DFT results

1. SiH₃SiH₂SiH₂–H bond-breaking step Si₃H₈* → SiH₃SiH₂SiH₂* + H* on Si-terminated CoSi₂(111) with 3.4 acac nm⁻² preadsorbed, 1.49 nm² cell, acac: acetylacetonate: RPBE//rev-vdW-DF2 (remark: the layer has a lower arrangement that the search missed; the clean surface's cell may differ in width; the clean surface's value is doubtful; it binds differently on the clean surface) energy of the transition state less that on the clean surface, both relative to the gas 2.09 eV
2. reaction MoH2Cp2* → MoH2(cyclo[CCHCHCHCH])(Cp)* + H* on Mo(110) precovered with 11.4 O per nm², 1.75 nm² of surface per periodic cell: r²SCAN+rVV10//rev-vdW-DF2 (remark: the same calculation in rev-vdW-DF2 missed its lab check on clean surfaces' barriers; the layer has a lower arrangement that the search missed; the barrier may be far too high, as the path may not begin at the reactant's lowest pose; it binds differently on the clean surface) energy of the transition state less that on the clean surface, both relative to the gas 2.36 eV
3. reaction Ru(dmpd)2* → Ru(dmpd)* + dmpd* on Ru(10-15) precovered with 5.9 O per nm², 1.69 nm² cell, dmpd: 2,4-dimethylpentadienyl: RPBE//rev-vdW-DF2 (remark: the layer rearranges into a higher form than its reference, and a lower one may exist; the search may have missed a lower arrangement of the layer; only an estimate, as no saddle converged; it binds differently on the clean surface; DFT didn't follow the whole path; the clean surface's value is doubtful; the top lies below the separated reactants or products) energy of the transition state less that on the clean surface, both relative to the gas 2.26 eV
4. Cl transfer to the surface (SiH₂Cl₂* → SiH₂Cl* + Cl*) on the Si-terminated TaSi₂(10-12) slab with a preadsorbed Ta layer of 17.7 atoms nm⁻², 1.53 nm² of surface per periodic cell: optB88-vdW//rev-vdW-DF2 (remark: the same calculation in rev-vdW-DF2 missed its lab check on clean surfaces' barriers; the layer has a lower arrangement that the search missed; the surface itself rearranges; the clean surface's value is doubtful; further bonds break past the saddle) energy of the transition state less that on the clean surface, both relative to the gas -3.01 eV
5. reaction Ir(Me-amd)(CO)2* → Ir(CO)2* + Me-amd* on Ir(111) precovered with 23.0 B per nm², 1.61 nm² cell, Me-amd: N,N'-dimethylacetamidinate: rev-vdW-DF2 (remark: this method missed its lab check on clean surfaces' barriers; the layer has a lower arrangement that the search missed; the barrier may be far too high, as the path may not begin at the reactant's lowest pose; the search may have missed a lower arrangement of the layer; DFT didn't follow the whole path; it binds differently on the clean surface) energy of the transition state less that on the clean surface, both relative to the gas 1.09 eV
6. N₂O(ads) → NO(ads) + N(ads) on acetylacetonate-covered Rh(111) (1.9 ligands/nm²), 1.57 nm² cell, acac: acetylacetonate: r²SCAN+rVV10//rev-vdW-DF2 (remark: the same calculation in rev-vdW-DF2 missed its lab check on clean surfaces' barriers; the slab's lower magnetic state isn't used; the clean surface's cell may differ in width) energy of the transition state less that on the clean surface, both relative to the gas 0.06 eV
7. reaction Pt(CH3)3(Cp)* → Pt(CH3)2(Cp)* + CH3* on Si-terminated PtSi(011) (axes b < a < c) precovered with 15.8 Si per nm², 1.58 nm² of surface per periodic cell: r²SCAN+rVV10//rev-vdW-DF2 (remark: the same calculation in rev-vdW-DF2 missed its lab check on clean surfaces' barriers; the surface itself rearranges; the search may have missed a lower arrangement of the layer; it binds differently on the clean surface) energy of the transition state less that on the clean surface, both relative to the gas 0.84 eV
8. the reaction Ni(acac)2* → Ni(CH3C(O)CHC(CH2)O)(acac)* + H* on Ni/Si-terminated NiSi(111) precovered with 3.9 CH3 per nm², 1.54 nm² cell, acac: acetylacetonate: RPBE//rev-vdW-DF2 (remark: it binds differently on the clean surface) energy of the transition state less that on the clean surface, both relative to the gas 1.94 eV
9. TiCl₄* → TiCl₃* + Cl* on Si-terminated C54-TiSi₂(111) with 5.9 I/nm² preadsorbed, 1.36 nm² of surface per periodic cell: rev-vdW-DF2 (remark: this method missed its lab check on clean surfaces' barriers; the layer has a lower arrangement that the search missed; only an estimate, as no saddle converged; it binds differently on the clean surface) energy of the transition state less that on the clean surface, both relative to the gas 0.61 eV